r2SCAN run on CoNi5RuPt5 [Pmmm] finished: average volume per atom = 13 Å³/atom
r2SCAN run on Rb17Na6InAl8F48 [R3m] finished: average volume per atom = 15 Å³/atom
r2SCAN run on Ti3W4C7 [P3m1] finished: average volume per atom = 10 Å³/atom
r2SCAN run on TaAl2Si [I4/mmm] finished: average volume per atom = 15 Å³/atom
r2SCAN run on TiBeSi [P63/mmc] finished: average volume per atom = 13 Å³/atom
r²SCANh run on Cu6Cd6Al5GeS18 [P1] finished: average volume per atom = 21 Å³/atom
r2SCAN run on Zr4Co2C [Fd-3m] finished: average volume per atom = 17 Å³/atom
r2SCAN run on GeVO4 [Cmmm] finished: average volume per atom = 10 Å³/atom